| crystal | space group | case | functional | remark | ΔEf [eV/atom] |
|---|---|---|---|---|---|
| Co3Pd2 | R-3m | spins ferromagnetic | SOGGA11 | doubtful: it includes the strain energy of another functional's geometry | 0.07 |
| Pd2AuCuSn4 | P-31m, no. 162 | - | vdW-DF3-opt2 | doubtful: it includes the strain energy of another functional's geometry | -0.30 |
| Zr3NbCN3 | P4/mmm | - | MACE-MPA-0 (machine-learned potential) | - | -1.42 |
| Pb2SeS | P-4m2 | - | r2SCAN | doubtful | -0.43 |
| TaNbTe8 | P422, no. 89 | - | TPSS | doubtful: it includes the strain energy of another functional's geometry | -0.30 |
| PtSeO4 | Cmcm, no. 63 | - | HSE06 | - | -0.46 |
| manganese disilicide | P4/mmm, no. 123 | - | TM | - | -0.19 |
| Au2SnBi | Pmmn, no. 59 | - | PET-OMat-S (machine-learned potential) | - | -0.13 |